Simulation summary

At the optB88-vdW//rev-vdW-DF2 level, Hf(N(CH3)2)3Cp adsorbed on Hf/N-terminated HfN(100) (remark: the same calculation in rev-vdW-DF2 missed its lab check on binding energies; some starts fell apart, so it may be short-lived) shows a ΔG of adsorption at 200 °C and a pressure of 10 Pa, harmonic adsorbate model of -0.78 eV, a ΔG of adsorption at 300 °C and a pressure of 10 Pa, harmonic adsorbate model of -0.40 eV and a ΔG of adsorption at 400 °C and a pressure of 10 Pa, harmonic adsorbate model of -0.03 eV.
At the rev-vdW-DF2 level, CH3 adsorbed on Mo/Si-terminated tetragonal MoSi2(110) (remark: this method missed its lab check on binding energies) shows a ΔG of adsorption at 200 °C and a pressure of 10 Pa, harmonic adsorbate model of -0.78 eV, a ΔG of adsorption at 300 °C and a pressure of 10 Pa, harmonic adsorbate model of -0.53 eV and a ΔG of adsorption at 400 °C and a pressure of 10 Pa, harmonic adsorbate model of -0.28 eV.